Simulation summary

Experiment gives Na2Se (CaF2 type, Fm-3m) a formation enthalpy of -82 kcal/mol, or -1.19 eV/atom (298 K). r²SCAN gives antifluorite Na2Se [Fm-3m] (spin-paired calculation) an E_form of -1.27 eV/atom.

r²SCAN gives intermetallic MgIrGa [I4mm] an average volume per atom of 15.1 A^3/atom.

r²SCAN gives Zr3CdAl3 [P-6m2] a theoretical density of 5.68 g/cm³, a decomposition energy ΔE_d (compound minus competing phases) of 141 meV per atom, a cohesive energy E_c of 4.46 eV/atom and a density of states at the Fermi energy of 0.63 per eV per atom.

r²SCAN predicts that silver nickel chloride (AgNiCl3) [R3c] has an E_form of -0.84 eV/atom.